DFT results

| compound | symmetry | system | theory | remark | result |
|---|---|---|---|---|---|
| ordered Hf0.5Zr0.5O2 | Pc, #7 | complex formed by a C atom occupying an O lattice site and a missing O atom, polar orthorhombic phase, Hf and Zr in alternate (001) planes, charge -1, spin 1/2, on the O site with 1 Hf and 2 Zr at a mean 2.11 Å and the O site with 2 Hf and 2 Zr at a mean 2.19 Å, about C1 symmetry, nucleus: Zr with 6 O at 2.11 to 2.23 Å, with the most spin | PBEsol on HSE06 geometries | this charge is never the stable one | quadrupolar coupling constant of ⁹¹Zr -50.3 MHz; Voronoi spin population of the atom 0.315 electrons |
| gas-phase dissociative electron attachment e⁻ + tBuNH2 → tBu⁻ + NH2 | - | parent molecule: tert-butylamine | ωB97M-V//ωB97X-D3(BJ) | not checked against measurements | thermodynamic threshold energy at 0 K 3.73 eV |
| atomic carbon overlayer on the ruthenium (10-15) surface | - | 1.35 nm² cell | optB88-vdW//rev-vdW-DF2 | the surface itself rearranges | mean reaction energy per adsorbate for forming the adlayer from CH4(g) and H2(g), at 8.9 nm⁻² 1.39 eV; mean reaction energy per adsorbate for forming the adlayer from CH4(g) and H2(g), at 12.6 nm⁻² 1.54 eV; mean reaction energy per adsorbate for forming the adlayer from CH4(g) and H2(g), at 13.3 nm⁻² 1.65 eV |
| electron attachment to an isolated SiF3(NiPr2) molecule with dissociation into neutral SiF3 and the NiPr2⁻ anion | - | - | B2GP-PLYP-D3(BJ)//ωB97X-D3(BJ) | not checked against measurements | thermodynamic threshold energy at 0 K 3.76 eV |
| pristine α-Al2O3(0001) | - | surface Al atom (bonded to 3 O, and to Ru of the adsorbate; 0.5 Å above the adsorbate-free surface's top heavy atom) beside intact adsorbed Ru(EtCp)2, coverage 0.73 per nm² | PBEsol ΔSCF on r2SCAN+rVV10 geometries | its lab check passed, but had no case like this; its calibration, in a metal, may not carry over | E_B(Al 2p3/2) (adsorbate-free surface E_vac = 0, calibrated to one experimental line) 78.19 eV |
| Ir surface vacancy on MnP-structured IrSi(010) with mixed Ir–Si termination | - | ideal cut | RPBE | the same calculation in r2SCAN missed its lab check on pure metals' adatoms; the perfect crystal would probably distort at 0 K; a lower path may exist; this ideal face wouldn't be stable in equilibrium; the crystal distorts easily, so it may depend on the cell; may not be converged with the cell's size | diffusion activation energy parallel to [100], including the defect formation energy, for the stoichiometric crystal at 300 °C 1.68 eV; sum of formation and migration energies for diffusion across [100], stoichiometric composition at 300 °C 3.03 eV |
| amorphous Si3N4 film surface with NH2 and NH site densities of 4.3 and 4.3 nm⁻², respectively | - | isopropanol adsorbed, 1.16 nm² cell | transition-state theory on HSE06-D3(BJ)//r2SCAN+rVV10 | not checked against measurements; one patch of a glass that a learned potential made; the slab has a lower form | Arrhenius activation energy for molecular desorption (250 °C) 0.81 eV; base-10 logarithm of the rate constant for desorption of the intact molecule in s⁻¹ at 150 °C 7.2; base-10 logarithm of the rate constant for desorption of the intact molecule in s⁻¹ at 250 °C 9.0; base-10 logarithm of the rate constant for desorption of the intact molecule in s⁻¹ at 350 °C 10.3; base-10 logarithm of the rate constant for desorption of the intact molecule in s⁻¹ at 450 °C 11.2 |
| CaPtIn | Pnma, #62 | r2SCAN structure, axes b < a < c | HSE06 | - | ρ₀λ product along a (constant mean free path approximation) 18.7 ×10⁻¹⁶ Ω m²; ρλ along the b axis at constant λ 11.7 ×10⁻¹⁶ Ω m²; product of bulk resistivity and electron mean free path for current along c, with constant mean free path 23.4 ×10⁻¹⁶ Ω m²; ρλ product (constant mean free path, from the direction-averaged conductivity) 16.6 ×10⁻¹⁶ Ω m² |
| F-covered Mo(100) at a coverage of 10.1 F atoms/nm², starting from the clean surface | - | reaction F(g) → F(surface), 0.79 nm² cell | r2SCAN+rVV10 | this method missed its lab check; r2SCAN+rVV10's magnetism here may be an artefact | avg. reaction energy, zero to current coverage -5.41 eV |
| low-density a-InGaZnO4 (5.24 g/cm³) with interstitial H | - | charge -1, with H bonded to Zn at 1.56 Å, and 2.84 Å from the nearest O | r2SCAN | a learned potential made the glass; this method's wavenumbers just missed their lab check | highest hydrogen mode frequency, harmonic 1738 1/cm; Bader charge of the hydrogen atom -0.38 e |
| bare Cu(111) | - | C atom (in CH3; bonded to 3 H, and to 3 Cu of the surface; one of 2 alike) of reacted InMe3 (split into CH3In (on Cu) and 2 × CH3 (on Cu)), coverage 1.14 per nm² | RPBE ΔSCF on r2SCAN+rVV10 geometries | its lab check passed, but had no case like this; other products may be lower | C 1s core-level binding energy relative to E_F (calibrated against one experimental peak) 283.82 eV |
| aqueous cleavage of the Si-O bond of Si(OH)2-O in the ring Si(OH)2O(SiH2O)4 (a cluster model of SiO2) by water (helped by H3PO4) | - | 3 further explicit waters, etchant at 1 mol/L, associative path | ωB97M-V/SMD//B3LYP-D4 | this method missed its lab check | gas-phase electronic component of the free-energy barrier at 25 °C 50.0 kJ mol⁻¹; contribution of implicit solvation to the free energy of activation at 25 °C -30.7 kJ mol⁻¹; ZPE correction to the activation free energy at 25 °C 5.0 kJ mol⁻¹; ΔH_therm contribution to ΔG‡(25 °C) -3.7 kJ mol⁻¹; contribution of the entropy of activation to ΔG‡ at 25 °C (−TΔS‡) 68.2 kJ mol⁻¹ |
| Te-doped Pbcn Hf0.5Zr0.5O2 (6.25 cat.% Te) | - | stress-free, one quasi-random Hf15Zr15Te2O64 cell | r2SCAN+rVV10 | not checked against measurements | total energy relative to the ferroelectric orthorhombic phase (Pca21) 97.0 meV per formula unit |
| AlN:La (8.33 cat%), layered hexagonal structure with the layers fixed flat | - | clamped to the wurtzite phase's (0001) plane at -1% biaxial strain, one quasi-random Al44La4N48 cell | r2SCAN+rVV10 | not checked against measurements | a lattice parameter 3.148 Å; c lattice parameter 4.977 Å |
| amorphous In-Ga-Zn oxide (In:Ga:Zn = 1:1:4) | - | O atom (bonded to 2 Ga and 2 Zn; 2.94 Å from the defect) at an O vacancy (charge +2; the missing O was bonded to 1 Ga and 3 Zn; nearest metals Zn at 2.2 Å, Zn at 2.4 Å, Ga at 2.4 Å, Zn at 2.6 Å and Ga at 3.1 Å) | HSE06 on r2SCAN geometries | such values missed their lab check; a learned potential made the glass | nuclear quadrupole coupling constant C_Q of ¹⁷O 3.49 MHz |
| BH2 + I⁺ dissociation channel of isolated BH2I⁺ | - | - | ωB97M-V//ωB97X-D3(BJ) | not checked against measurements | ΔE_diss(0 K) 4.23 eV |
| free pair of neutral silicon and gallium atoms | - | lowest electronic state found, classical scattering by the repulsive part of the potential, Ga striking Si at rest, by laboratory energy | scalar-relativistic r2SCAN | not checked against measurements | nuclear contribution to the stopping cross section at 348 eV 437 eV Å²; nuclear contribution to the stopping cross section at 1045 eV 770 eV Å²; nuclear contribution to the stopping cross section at 3483 eV 1310 eV Å²; nuclear contribution to the stopping cross section at 10448 eV 1820 eV Å² |
| La2CCl | R-3m | r2SCAN structure | r2SCAN + Boltzmann transport with a constant relaxation time | this method missed its lab check on Hall coefficients for a constant mean free path; so anisotropic that a polycrystal's value can lie far from the mean | weak-field ordinary Hall coefficient at 295 K with the magnetic field along the a axis -5.42 ×10⁻¹⁰ m³/C; low-field ordinary R_H (295 K, H ∥ c) -4.39 ×10⁻¹⁰ m³/C; directionally averaged low-field Hall coefficient R_0 at T = 295 K -5.08 ×10⁻¹⁰ m³/C |
| α-quartz SiO2(10-10) with 7.6 vicinal silanols per nm² | - | recoil ejection of H from the surface, kick along the outward normal to the H atom, which has 1 H-O bond to the surface and is outermost, 1.31 nm² cell at 0 K | PBEsol on r2SCAN geometries | not checked against measurements | ΔE for removal of neutral H to infinity (all atoms frozen) 6.02 eV |
| Mo substituted at the Ru position in non-crystalline Ru50Zr50 | - | mean over sites | r2SCAN | not checked against measurements; a learned potential made the glass; some hops differ from the host atom's; sites were chosen for an easy hop of the host's atom | vacancy binding energy, E_b, with a neighbouring Ru vacancy (positive if attractive) -0.16 eV |
| free pair of neutral calcium and gallium atoms | - | lowest electronic state found, relative to the separate atoms | scalar-relativistic ωB97M-V | not checked against measurements | energy relative to the separated atoms at R = 0.5 Å 1149.0 eV; energy relative to the separated atoms at R = 0.6 Å 614.6 eV; energy relative to the separated atoms at R = 0.7 Å 358.8 eV; energy relative to the separated atoms at R = 0.8 Å 225.5 eV; energy relative to the separated atoms at R = 0.9 Å 148.2 eV; energy relative to the separated atoms at R = 1 Å 99.06 eV |
| HfO2/nitrided SiO2/Si(001) | - | O atom (bonded to 2 Hf at 1.93 to 1.94 Å with an angle of 128°; 5.1 Å into the amorphous HfO2 from the SiO2/HfO2 interface nearest the channel's upper face) in a stack | r2SCAN ΔSCF on HSE06 geometries | atoms' shifts narrowly missed their lab check; one small model of the interface; includes this model's interface dipole | O 1s BE shift (vs. mean line inside the a-SiO2 on top of the channel) -1.90 eV |
| F-43m InP host with germanium incorporated at 3.7% of the phosphorus lattice positions (7.3×10²⁰ cm⁻³) | - | periodic array of neutral dopants, at the undoped r2SCAN+rVV10 lattice, no spin-orbit coupling | TASK on r2SCAN geometries | not checked against measurements; one dopant per cell can't show mixed charge states | free-hole count per dopant 1 |
| Pca2₁ ZrO2 with In on 6.25% and Ta on 6.25% of the cation sites | - | stress-free, one quasi-random Zr28In2Ta2O64 cell, uniform polarization reversal through the tetragonal structure | r2SCAN+rVV10 | this method missed its lab check; real films switch at far lower fields | E_c (intrinsic, max. path slope, forward) 10.0 MV/cm; E_c (intrinsic, max. path slope, backward) 11.4 MV/cm |
| self-trapped holes (a peroxide at charge +2) in amorphous Ga-Zn oxide (Ga:Zn = 1:5) | - | Fermi level at the conduction band minimum, against the perfect film | HSE06 (relaxed in HSE06) | a learned potential made the glass; not checked against measurements, and a related check on crystals missed | standard deviation over sites at the top of the valence band of the formation energy (charge +2) 0.25 eV; standard deviation over sites at the top of the valence band of the formation energy (charge +1) 0.15 eV |
| SiPh(OMe)3 adsorbed on W(110), with half a layer of O in threefold hollows (2×1) | - | coverage 0.59 per nm², intact | vdW-DF2 | not checked against measurements | E_ad (negative values indicate attraction to the surface) -1.04 eV |
| Si(110) surface with H termination | - | reaction Si3H8(g) + H* → Si2H5* + SiH4(g) (exchange with a surface group; the molecule's Si atom gives one of its own H atoms to the leaving group, and takes the surface's) at a surface Si atom, 1.25 nm² cell | ωB97M-V//r2SCAN+rVV10 | not checked against measurements | E_ads before reaction (negative = bound) -0.42 eV; E(separated products) − E(separated reactants) -0.30 eV; ΔE_rxn from the separated reactants to the adsorbed products, prior to desorption -0.50 eV; energy needed to release the adsorbed product into the gas phase 0.20 eV |
| gas-phase dissociation SnH2(NHMe2) → SnH2 + HNMe2 | - | - | r2SCAN-D4//ωB97X-D3(BJ) | not checked against measurements | bond dissociation energy D_0 1.12 eV |
| bare TiN(100) | - | bis(ethylcyclopentadienyl)ruthenium adsorbed on a full inhibitor layer of chlorotrimethylsilane (bound by SiMe3Cl → SiC3H9* + Cl*; 2.2 per nm²), less one molecule per cell,, 1.78 nm² cell | rev-vdW-DF2//r2SCAN+rVV10 | not checked against measurements | non-dissociative adsorption energy (negative if bound) -1.35 eV |
| clean GaAs(111)B-2×2 | - | reaction AsH3(g) → AsH2* + H* (dissociative adsorption) at two atoms of one trimer (bare As and bare As), 1.66 nm² cell | rev-vdW-DF2//r2SCAN+rVV10 | r2SCAN+rVV10 missed its lab check on barriers | activation barrier relative to the adsorbed state 1.84 eV; transition-state energy relative to the separated reactants 1.60 eV; reverse activation barrier E_a(rev) 1.78 eV; energetic span of the reaction path (largest rise from any state to a later one) 1.84 eV |
| TiSi2 | Fddd | free-standing 0.62 nm thick (010) film, with a the shortest axis and c the longest, 9 atomic layers, both faces Si-terminated and cut 0.72 Å above the next Ti layer, with 4.9 Cl atoms/nm² adsorbed in an ordered layer on the top face | RPBE on rescaled r2SCAN geometries | - | DOS(E_F) normalised by the number of atoms in the conductor 0.356 states/(eV atom) |
| wurtzite GaN with Sc on 33.3% of the cation sites | - | (0001) film at 0% biaxial strain, one quasi-random Ga32Sc16N48 cell, single domain | LDA | the same calculation in r2SCAN+rVV10 missed its lab check | effective piezoelectric coefficient d33,f of a clamped film along the film normal 7.90 pm/V |